Simulation summary

crystal & symmetry & method & result \\
\hline
Ba2 Cu2 O7 Pr1 Tl1 & P4/mmm & r2SCAN+U & average Tl Bader charge 1.36 e; average Ba Bader charge 1.56 e; average Pr Bader charge 2.20 e; average Cu Bader charge 1.08 e; average O Bader charge -1.26 e \\
Co2 La3 Si3 & P2$_{1}$/m & r²SCAN & average La Bader charge 1.29 e; average Co Bader charge -0.71 e; average Si Bader charge -0.81 e \\
Al2 In1 Pd5 & I4/mmm & r²SCAN & average Pd Bader charge -0.95 e; average In Bader charge 0.75 e; average Al Bader charge 1.99 e \\
AgZn2Ga8 & P-1 & r²SCAN & average Ag Bader charge -0.30 e; average Zn Bader charge 0.03 e; average Ga Bader charge 0.03 e \\